{"formula": "the aqueous cleavage of the Ge-H bond of GeH(GeH3)2-H (a cluster model of germanium) by HF2⁻", "case": "no further explicit waters, etchant at 1 mol/L, direct path with no adduct", "xc": "r²SCAN-D4/SMD//B3LYP-D4", "remark": "this method missed its lab check; with so few waters the separated reactants lie too high, so the etchant seems too reactive; ωB97M-V's barriers for Ge and SiGe are far above those from measured etch rates", "maximum Gibbs energy rise from the reactants or any minimum to a later transition state at 25 °C [kJ/mol]": 111.3, "log10(k_Eyring/s⁻¹) per bond at 25 °C with 1 mol/L etchant": -6.7}